First-principles data

low-density a-InGaZnO4 (ρ = 4.75 g/cm³), 16 O atoms (those within 4 Å of the defect) at an O vacancy holding one H (charge +1; as H on metal; the missing O was bonded to 2 In and 1 Ga; nearest metals Ga at 1.9 Å, In at 2.4 Å, In at 2.9 Å, Zn at 3.3 Å and Zn at 4.0 Å) by r²SCAN (remark: not checked against measurements; a learned potential made the glass; without the cell's charged background, about 0.2 eV higher per unit of positive charge) → mean O 1s ΔBE (initial state, same atoms, defective minus defect-free) 0.14 eV
amorphous indium-gallium oxide (1:1 In:Ga), 12 O atoms (those within 4 Å of the defect) at interstitial H (charge -1; as H on metal; nearest metals In at 1.9 Å, In at 2.0 Å, Ga at 2.6 Å, In at 2.9 Å and Ga at 3.4 Å) by r²SCAN (remark: not checked against measurements; a learned potential made the glass; usually not the lowest form at this charge; includes a lasting rearrangement of the glass; without the cell's charged background, about 0.2 eV higher per unit of positive charge) → mean O 1s ΔBE (initial state, same atoms, defective minus defect-free) 0.06 eV
amorphous In-Zn oxide (In:Zn = 5:1), 13 O atoms (those within 4 Å of the defect) at an O vacancy holding one H (charge +1; as H on metal; the missing O was bonded to 4 In; nearest metals In at 2.0 Å, In at 2.2 Å, In at 2.8 Å, In at 3.0 Å and In at 3.6 Å) by r²SCAN (remark: not checked against measurements; a learned potential made the glass; without the cell's charged background, about 0.2 eV higher per unit of positive charge) → mean O 1s ΔBE (initial state, same atoms, defective minus defect-free) 0.03 eV
amorphous Ga-Zn oxide (Ga:Zn = 1:2), 11 non-hydroxyl O atoms (those within 4 Å of the defect) at interstitial H (charge -1; as a hydroxyl; nearest metals Zn at 2.4 Å, Ga at 2.4 Å, Zn at 2.4 Å, Zn at 2.7 Å and Zn at 2.7 Å) by r²SCAN (remark: not checked against measurements; a learned potential made the glass; metals trap two of the electrons, and in HSE06 such forms are almost never as stable as charge +1; without the cell's charged background, about 0.2 eV higher per unit of positive charge) → mean O 1s ΔBE (initial state, same atoms, defective minus defect-free) -0.05 eV
non-crystalline In–Ga–Zn oxide with [In]:[Ga]:[Zn] = 2:1:1, 11 O atoms (those within 4 Å of the defect) at an O vacancy (charge 0; the missing O was bonded to 1 In, 1 Ga and 1 Zn; nearest metals Ga at 1.5 Å, In at 1.9 Å, Zn at 2.5 Å, Ga at 3.4 Å and Zn at 3.5 Å) by r²SCAN (remark: not checked against measurements; a learned potential made the glass) → mean O 1s ΔBE (initial state, same atoms, defective minus defect-free) -0.06 eV
non-crystalline In–Ga–Zn oxide with [In]:[Ga]:[Zn] = 3:1:2, 10 non-hydroxyl O atoms (those within 4 Å of the defect) at interstitial H (charge +1; as a hydroxyl; nearest metals Zn at 2.5 Å, Ga at 2.5 Å, In at 2.6 Å, In at 2.8 Å and In at 2.9 Å) by r²SCAN (remark: not checked against measurements; a learned potential made the glass; without the cell's charged background, about 0.2 eV higher per unit of positive charge) → mean O 1s ΔBE (initial state, same atoms, defective minus defect-free) 0.14 eV
amorphous gallium-zinc oxide (5:1 Ga:Zn), 11 O atoms (those within 4 Å of the defect) at interstitial H (charge -1; as H on metal; nearest metals Ga at 1.6 Å, Ga at 2.5 Å, Ga at 2.8 Å, Ga at 3.0 Å and Ga at 3.3 Å) by r²SCAN (remark: not checked against measurements; a learned potential made the glass; usually not the lowest form at this charge; without the cell's charged background, about 0.2 eV higher per unit of positive charge) → mean O 1s ΔBE (initial state, same atoms, defective minus defect-free) -0.15 eV
non-crystalline In–Ga–Zn oxide with [In]:[Ga]:[Zn] = 4:2:3, 12 O atoms (those within 4 Å of the defect) at an O vacancy holding one H (charge -1; as H on metal; the missing O was bonded to 3 In and 1 Zn; nearest metals In at 2.2 Å, In at 2.2 Å, Zn at 2.3 Å, In at 2.3 Å and Ga at 3.2 Å) by r²SCAN (remark: not checked against measurements; a learned potential made the glass; it may ionize in a larger cell; metals trap two of the electrons, and in HSE06 such forms are almost never as stable as charge +1; without the cell's charged background, about 0.2 eV higher per unit of positive charge) → mean O 1s ΔBE (initial state, same atoms, defective minus defect-free) 0.01 eV
amorphous In-Zn oxide (In:Zn = 2:1), 12 O atoms (those within 4 Å of the defect) at an O vacancy (charge 0; the missing O was bonded to 2 In and 2 Zn; nearest metals In at 1.7 Å, Zn at 2.2 Å, In at 2.4 Å, Zn at 2.6 Å and Zn at 3.3 Å) by r²SCAN (remark: not checked against measurements; a learned potential made the glass) → mean O 1s ΔBE (initial state, same atoms, defective minus defect-free) 0.11 eV
amorphous In-Ga-Zn oxide (In:Ga:Zn = 4:1:1), 16 O atoms (those within 4 Å of the defect) at an O vacancy holding one H (charge +1; as H on metal; the missing O was bonded to 4 In; nearest metals In at 2.0 Å, In at 2.1 Å, In at 2.2 Å, In at 2.8 Å and In at 3.7 Å) by r²SCAN (remark: not checked against measurements; a learned potential made the glass; without the cell's charged background, about 0.2 eV higher per unit of positive charge) → mean O 1s ΔBE (initial state, same atoms, defective minus defect-free) 0.16 eV
amorphous Ga-Zn oxide (Ga:Zn = 1:1), 11 non-hydroxyl O atoms (those within 4 Å of the defect) at interstitial H (charge -1; as a hydroxyl; nearest metals Zn at 2.5 Å, Ga at 2.6 Å, Zn at 2.6 Å, Zn at 2.6 Å and Zn at 2.6 Å) by r²SCAN (remark: not checked against measurements; a learned potential made the glass; it may ionize in a larger cell; metals trap two of the electrons, and in HSE06 such forms are almost never as stable as charge +1; includes a lasting rearrangement of the glass; without the cell's charged background, about 0.2 eV higher per unit of positive charge) → mean O 1s ΔBE (initial state, same atoms, defective minus defect-free) -0.03 eV
a-Ga2O3, 12 O atoms (those within 4 Å of the defect) at an O vacancy (charge 0; the missing O was bonded to 3 Ga; nearest metals Ga at 1.4 Å, Ga at 1.6 Å, Ga at 2.1 Å, Ga at 3.0 Å and Ga at 3.4 Å) by r²SCAN (remark: not checked against measurements; a learned potential made the glass) → mean O 1s ΔBE (initial state, same atoms, defective minus defect-free) 0.08 eV
amorphous In-Ga-Zn oxide (In:Ga:Zn = 3:1:1), 12 O atoms (those within 4 Å of the defect) at interstitial H (charge -1; as H on metal; nearest metals Zn at 1.7 Å, In at 1.9 Å, In at 3.0 Å, In at 3.3 Å and Ga at 3.4 Å) by r²SCAN (remark: not checked against measurements; a learned potential made the glass; usually not the lowest form at this charge; without the cell's charged background, about 0.2 eV higher per unit of positive charge) → mean O 1s ΔBE (initial state, same atoms, defective minus defect-free) -0.06 eV
non-crystalline In–Ga–Zn oxide with [In]:[Ga]:[Zn] = 1:4:1, 10 non-hydroxyl O atoms (those within 4 Å of the defect) at interstitial H (charge -1; as a hydroxyl; nearest metals Ga at 2.6 Å, In at 2.7 Å, In at 2.8 Å, In at 2.9 Å and Zn at 2.9 Å) by r²SCAN (remark: not checked against measurements; a learned potential made the glass; metals trap two of the electrons, and in HSE06 such forms are almost never as stable as charge +1; includes a lasting rearrangement of the glass; without the cell's charged background, about 0.2 eV higher per unit of positive charge) → mean O 1s ΔBE (initial state, same atoms, defective minus defect-free) -0.20 eV
non-crystalline In–Ga–Zn oxide with [In]:[Ga]:[Zn] = 1:1:2, 10 O atoms (those within 4 Å of the defect) at an O vacancy (charge +2; the missing O was bonded to 1 Ga and 2 Zn; nearest metals Zn at 2.4 Å, Zn at 2.5 Å, Ga at 3.0 Å, Zn at 3.6 Å and Zn at 3.6 Å) by r²SCAN (remark: not checked against measurements; a learned potential made the glass; without the cell's charged background, about 0.2 eV higher per unit of positive charge) → mean O 1s ΔBE (initial state, same atoms, defective minus defect-free) 0.27 eV
monoclinic HfO2(010) between W(110) electrodes, model's 4 O atoms bonded to three Hf and one W in the monoclinic HfO2(010) in a stack by PBEsol on r2SCAN geometries (remark: atoms' shifts narrowly missed their lab check; one small model of the interface; the shift's zero is unsure by a few tenths of an eV) → mean initial-state O 1s binding energy relative to its average 3 to 5.5 Å from the metal electrode in (010)-oriented monoclinic HfO2 0.37 eV, minimum initial-state O 1s core-level shift relative to the mean line position 3 to 5.5 Å from the metal in monoclinic HfO2(010) 0.10 eV, O 1s initial-state CLS, maximum (ref. mean line in m-HfO2(010), 3–5.5 Å from metal) 0.71 eV
amorphous Ta2O5 film with TiN(001) top and bottom electrodes, model's 49 O atoms bonded to two Ta in the amorphous Ta2O5 in a stack by PBEsol on r2SCAN geometries (remark: atoms' shifts narrowly missed their lab check; one small model of the interface; the shift's zero is unsure by a few tenths of an eV) → mean initial-state ΔEB(O 1s) relative to the mean EB at 3–5.5 Å from the metal in amorphous Ta2O5 -0.07 eV, lowest O 1s binding energy shift in the initial-state approximation, relative to the average binding energy in amorphous Ta2O5 at 3–5.5 Å from the metal -0.57 eV, maximum initial-state O 1s core-level shift relative to the mean line in amorphous Ta2O5 3 to 5.5 Å from the metal 0.50 eV
amorphous HfO2 between TiN(001) electrodes, model's 50 O atoms bonded to three Hf in the amorphous HfO2 in a stack by PBEsol on r2SCAN geometries (remark: atoms' shifts narrowly missed their lab check; one small model of the interface; the stack has a lower, rebuilt form; the shift's zero is unsure by a few tenths of an eV) → mean initial-state ΔEB(O 1s) relative to the mean EB at 3–5.5 Å from the metal in amorphous HfO2 -0.03 eV, lowest O 1s binding energy shift in the initial-state approximation, relative to the average binding energy in amorphous HfO2 at 3–5.5 Å from the metal -0.39 eV, maximum initial-state O 1s core-level shift relative to the mean line in amorphous HfO2 3 to 5.5 Å from the metal 0.52 eV
amorphous In-Ga-Zn oxide (In:Ga:Zn = 1:3:2), 96 O atoms, defect-free, quenched sample 1 by r²SCAN (remark: not checked against measurements; a learned potential made the glass) → mean O 1s core-level binding-energy shift in the initial-state approximation for the 9 sites coordinated by 1 In and 2 Ga, referenced to the mean of all O sites 0.04 eV, mean initial-state O 1s BE shift from the all-site mean for the 13 sites with 1 In, 1 Ga and 1 Zn nearest neighbours -0.17 eV, mean initial-state O 1s BE shift from the all-site mean for the 4 sites with 1 In, 1 Ga and 2 Zn nearest neighbours 0.08 eV, mean O 1s core-level binding-energy shift in the initial-state approximation for the 5 sites coordinated by 1 In and 3 Zn, referenced to the mean of all O sites -0.05 eV
amorphous In-Ga-Zn oxide (In:Ga:Zn = 1:3:6), 13 non-hydroxyl O atoms (those within 4 Å of the defect) at interstitial H (charge -1; as a hydroxyl; nearest metals Zn at 2.4 Å, Zn at 2.4 Å, Zn at 2.6 Å, Ga at 2.7 Å and Ga at 2.8 Å) by r²SCAN (remark: not checked against measurements; a learned potential made the glass; metals trap two of the electrons, and in HSE06 such forms are almost never as stable as charge +1; includes a lasting rearrangement of the glass; without the cell's charged background, about 0.2 eV higher per unit of positive charge) → mean O 1s ΔBE (initial state, same atoms, defective minus defect-free) -0.13 eV
amorphous HfO2 on amorphous InGaZnO4, model's 2 O atoms bonded to two Ga and one Zn in the amorphous InGaZnO4 in a stack by PBEsol on HSE06 geometries (remark: atoms' shifts narrowly missed their lab check; one small model of the interface) → site-averaged O 1s XPS binding energy shift from the mean peak position inside the amorphous InGaZnO4 (initial-state approximation) 0.33 eV, min ΔEB(O 1s, initial state) relative to the amorphous InGaZnO4 interior mean 0.21 eV, max. initial-state O 1s BE shift (vs. mean BE inside the a-InGaZnO4) 0.45 eV